Computed values

| Crystal | Space group | Theory | n | Double refraction |
|---|---|---|---|---|
| tetragonal Na5CuO2S | P4/mmm, no. 123 | r2SCAN, of the electrons alone, at long wavelengths | 1.788 | 0.011 |